Calculated properties

1. delafossite AgAlO2 (space group R-3m), Ga substituting for Al, 1 in 7: r2SCAN unit-cell edge length a 2.895 Å, cell length c 18.43 Å, average bond length at the dopant site (6 nearest neighbors) 1.982 Å, volume change per atom 1.240 %
2. KLiS, slab cut parallel to the (100) plane, t ≈ 13 Å, outermost K atoms replaced with Cs: HSE06 CBM depth below vacuum 0.98 eV
3. Hf6NiSe2 (10-10) (space group P-62m), slab thickness = 6.3 Å: HSE06 (remark: doubtful: it includes the strain energy of another functional's geometry) γ_surf 1.37 J/m²
4. Cd2OTe (space group I-42d), (110) surface, 8.2 Å film: PBEsol γ_surf 0.42 J/m²